First-principles data

Nb<sub>2</sub>B<sub>3</sub> [Cmcm, no. 63]; r2SCAN; mass per unit volume 7.19 g/cm^3; energy above the convex hull of competing phases -7 meV atom⁻¹; cohesive energy of the solid 7.11 eV/atom; total DOS at the Fermi energy 0.27 per eV per atom
HgCoGeS<sub>4</sub> [I-42m, no. 121]; r2SCAN; mass per unit volume 4.89 g/cm^3; cohesive energy of the solid 3.34 eV/atom
Na<sub>2</sub>Ac<sub>2</sub>V<sub>3</sub>O<sub>10</sub> [I4/mmm, no. 139]; r2SCAN+U; mass per unit volume 6.43 g/cm^3; energy above the convex hull of competing phases 18 meV atom⁻¹
SrSnN<sub>2</sub> [Pna2<sub>1</sub>, no. 33]; r2SCAN; mass per unit volume 5.54 g/cm^3; energy above the convex hull of competing phases 6 meV atom⁻¹; cohesive energy of the solid 4.14 eV/atom
Ba<sub>2</sub>ZnN<sub>2</sub> [I4/mmm, no. 139]; r2SCAN; mass per unit volume 5.43 g/cm^3; energy above the convex hull of competing phases -71 meV atom⁻¹; cohesive energy of the solid 3.64 eV/atom
Cs<sub>2</sub>ReI<sub>6</sub> [Fm-3m, no. 225]; r2SCAN; mass per unit volume 5.12 g/cm^3; energy above the convex hull of competing phases -51 meV atom⁻¹; cohesive energy of the solid 2.73 eV/atom
B<sub>2</sub>O<sub>3</sub> [C2, no. 5]; r2SCAN; mass per unit volume 1.38 g/cm^3; cohesive energy of the solid 6.69 eV/atom [experiment: B2O3 (amorphous): density = 1.81 g/cm³ (quenched glass); B2O3 (phase not stated): cohesive energy = 3145.7 kJ/mol (298.15 K, enthalpy of atomisation at 298 K)]
TlReCl<sub>6</sub> [P4<sub>2</sub>/mmc, no. 131]; r2SCAN+rVV10; mass per unit volume 4.52 g/cm^3; cohesive energy of the solid 3.26 eV/atom; total DOS at the Fermi energy 0.611 per eV per atom
NaSrBi [F-43m, no. 216]; PBE; mass per unit volume 4.47 g/cm^3; energy above the convex hull of competing phases 54 meV atom⁻¹; cohesive energy of the solid 2.43 eV/atom
SmPd3Tl5 [No. 38]; r2SCAN; mass per unit volume 11.95 g/cm^3; energy above the convex hull of competing phases 95 meV atom⁻¹; total DOS at the Fermi energy 0.49 per eV per atom
SrPdAs [P6<sub>3</sub>/mmc, no. 194]; r2SCAN; mass per unit volume 6.28 g/cm^3; energy above the convex hull of competing phases -48 meV atom⁻¹; cohesive energy of the solid 4.00 eV/atom; total DOS at the Fermi energy 0.61 per eV per atom
CuBr [P6<sub>3</sub>/mmc, no. 194]; r2SCAN+D4; mass per unit volume 6.28 g/cm^3 [experiment: CuBr (F-43m): density = 5.05 g/cm³]
TiTaC<sub>2</sub> [R-3m, no. 166]; r2SCAN; mass per unit volume 9.86 g/cm^3; energy above the convex hull of competing phases 10 meV atom⁻¹; cohesive energy of the solid 7.86 eV/atom; total DOS at the Fermi energy 0.28 per eV per atom
Fe2O3 [P-1]; r2SCAN+U; mass per unit volume 4.82 g/cm^3 [experiment: Fe2O3 (hematite, R-3c): density = 5.25 g/cm³]
AcBi<sub>2</sub>NiReO<sub>9</sub> [P2<sub>1</sub>, no. 4]; r2SCAN+U; mass per unit volume 8.72 g/cm^3; energy above the convex hull of competing phases 87 meV atom⁻¹
Mg(BF<sub>4</sub>)Br [P4<sub>2</sub>/mmc, no. 131]; r2SCAN; mass per unit volume 2.69 g/cm^3; cohesive energy of the solid 4.75 eV/atom
TbRhSn [P-62m]; PBE; mass per unit volume 9.85 g/cm^3; total DOS at the Fermi energy 0.69 per eV per atom
LaRhGe3 [I4mm]; r2SCAN; mass per unit volume 7.69 g/cm^3; energy above the convex hull of competing phases -55 meV atom⁻¹; cohesive energy of the solid 5.00 eV/atom; total DOS at the Fermi energy 0.32 per eV per atom
Ta<sub>2</sub>NbN [C222<sub>1</sub>, no. 20]; r2SCAN; mass per unit volume 13.13 g/cm^3; energy above the convex hull of competing phases 26 meV atom⁻¹; cohesive energy of the solid 7.54 eV/atom; total DOS at the Fermi energy 0.40 per eV per atom
NaLi<sub>3</sub>N<sub>4</sub> [Pm, no. 6]; r2SCAN; mass per unit volume 2.11 g/cm^3; energy above the convex hull of competing phases 25 meV atom⁻¹; cohesive energy of the solid 3.42 eV/atom; total DOS at the Fermi energy 0.19 per eV per atom
AlWF6 [P-1]; r2SCAN+U; mass per unit volume 5.46 g/cm^3; energy above the convex hull of competing phases 116 meV atom⁻¹
westerveldite (FeAs); r2SCAN; mass per unit volume 7.75 g/cm^3; cohesive energy of the solid 3.87 eV/atom; total DOS at the Fermi energy 0.075 per eV per atom [experiment: density = 7.85 g/cm³ (300 K)]
LuGaN2 [P3m1]; r2SCAN; mass per unit volume 8.85 g/cm^3; energy above the convex hull of competing phases 217 meV atom⁻¹; cohesive energy of the solid 5.33 eV/atom
Ti<sub>4</sub>CrSi<sub>3</sub> [I4/mcm, no. 140]; r2SCAN; mass per unit volume 4.68 g/cm^3; energy above the convex hull of competing phases -5 meV atom⁻¹; cohesive energy of the solid 5.25 eV/atom; total DOS at the Fermi energy 0.52 per eV per atom
CsKPtP<sub>2</sub> [Pc, no. 7]; r2SCAN; mass per unit volume 3.84 g/cm^3; energy above the convex hull of competing phases 119 meV atom⁻¹; cohesive energy of the solid 3.37 eV/atom; total DOS at the Fermi energy 0.57 per eV per atom
Cs2Li3I5 [C2/m]; r2SCAN+rVV10; mass per unit volume 4.04 g/cm^3; energy above the convex hull of competing phases 0 meV atom⁻¹; cohesive energy of the solid 2.91 eV/atom
LiCoSe2 [P-3m1]; r2SCAN+rVV10; mass per unit volume 5.68 g/cm^3; energy above the convex hull of competing phases 14 meV atom⁻¹; cohesive energy of the solid 3.74 eV/atom
rhombohedral BiFeO<sub>3</sub>; r2SCAN+U; mass per unit volume 8.30 g/cm^3; energy above the convex hull of competing phases 4 meV atom⁻¹ [experiment: density = 8.33 g/cm³ (rhombohedral R3c, powder, X-ray density, XRD Rietveld)]
Sr4Sn3VO12 [P21/c]; r2SCAN+U; mass per unit volume 6.11 g/cm^3; energy above the convex hull of competing phases 24 meV atom⁻¹
CdFeF4 [I4/mcm]; r2SCAN+U; mass per unit volume 5.47 g/cm^3; energy above the convex hull of competing phases 46 meV atom⁻¹
NaSr2TcO6 [P21/c]; r2SCAN; mass per unit volume 4.87 g/cm^3; energy above the convex hull of competing phases -41 meV atom⁻¹; cohesive energy of the solid 5.13 eV/atom
Li2FeO3 [P21/c]; r2SCAN+U; mass per unit volume 3.88 g/cm^3; energy above the convex hull of competing phases -1 meV atom⁻¹